First-principles data

Task: estimate the rev-vdW-DF2 result for O atom adsorbed on Ru(0001) at an O precoverage of 11.8 nm⁻² (cell cross-section 1.02 nm^2).
Answer: minimum adsorbate–surface O–Ru distance 2.02 Å